Simulation summary

## Au4PdSc5 in P4/mmm
r2SCAN results
density of states at the Fermi energy including spin-orbit interaction: 0.59 per eV per atom

## Ir6MoTa in P-6m2
r2SCAN results
density of states at the Fermi energy including spin-orbit interaction: 0.44 per eV per atom

## Au2NaSb2 in C2/m
r2SCAN+rVV10 results
density of states at the Fermi energy including spin-orbit interaction: 0.22 per eV per atom

## NiPt in Pmmn
r2SCAN results
density of states at the Fermi energy including spin-orbit interaction: 1.14 per eV per atom
cohesive energy per atom with spin-orbit coupling (SOC): 4.92 eV per atom

## Y4SiCSb in Cmcm
r2SCAN results
density of states at the Fermi energy including spin-orbit interaction: 0.55 per eV per atom

## PdNb14Ta in Cmmm
r2SCAN results
density of states at the Fermi energy including spin-orbit interaction: 1.07 per eV per atom

## Ru3WSc2 in Cmmm
r2SCAN results
density of states at the Fermi energy including spin-orbit interaction: 0.26 per eV per atom
cohesive energy per atom with spin-orbit coupling (SOC): 6.12 eV per atom

## BiAu5Pd4 in C2/m
r2SCAN results
density of states at the Fermi energy including spin-orbit interaction: 0.34 per eV per atom

## Mg6Pt in Cmcm
r2SCAN results
density of states at the Fermi energy including spin-orbit interaction: 0.36 per eV per atom
cohesive energy per atom with spin-orbit coupling (SOC): 2.54 eV per atom

## SnCrS2 in R-3m
r2SCAN results
density of states at the Fermi energy including spin-orbit interaction: 0.19 per eV per atom

## Y2NiPt in Amm2
r2SCAN results
density of states at the Fermi energy including spin-orbit interaction: 0.73 per eV per atom
cohesive energy per atom with spin-orbit coupling (SOC): 5.32 eV per atom

## CoAcPH in P4/nmm
r2SCAN results
density of states at the Fermi energy including spin-orbit interaction: 0.44 per eV per atom

## BiHf2P in R3m
r2SCAN results
density of states at the Fermi energy including spin-orbit interaction: 0.07 per eV per atom

## PtPdAcO6 in P-31c
r2SCAN results
density of states at the Fermi energy including spin-orbit interaction: 0.59 per eV per atom

## BiSc3PO in P2_1/m
r2SCAN results
density of states at the Fermi energy including spin-orbit interaction: 0.46 per eV per atom

## Ca2Os2I in P63/mmc
r2SCAN+rVV10 results
density of states at the Fermi energy including spin-orbit interaction: 0.22 per eV per atom

## HfCu5Zn7 in Imm2
r2SCAN results
density of states at the Fermi energy including spin-orbit interaction: 0.42 per eV per atom
cohesive energy per atom with spin-orbit coupling (SOC): 2.89 eV per atom

## Ag3Ni3PtO8 in C2/m
r2SCAN+U results
density of states at the Fermi energy including spin-orbit interaction: 0.25 per eV per atom

## PdYSb2 in P4/nmm
r2SCAN results
density of states at the Fermi energy including spin-orbit interaction: 0.55 per eV per atom

## CaNiPtGe2 in I-4m2
r2SCAN results
density of states at the Fermi energy including spin-orbit interaction: 0.58 per eV per atom

## AuPtZr4 in P4/mcc
r2SCAN results
density of states at the Fermi energy including spin-orbit interaction: 0.98 per eV per atom

## Hg4Br in C2/m
r2SCAN+rVV10 results
density of states at the Fermi energy including spin-orbit interaction: 0.23 per eV per atom

## Tl3LiSb2Se6 in C2/m
r2SCAN+rVV10 results
density of states at the Fermi energy including spin-orbit interaction: 0.38 per eV per atom

## HfSb in P63/mmc
r2SCAN results
density of states at the Fermi energy including spin-orbit interaction: 0.50 per eV per atom